First-principles data

Crystal, Space group, Functional, Remark, Formation energy [eV per atom]
HfTiSe4, Pmn21, SCAN+rVV10, doubtful: it includes the strain energy of another functional's geometry, -1.2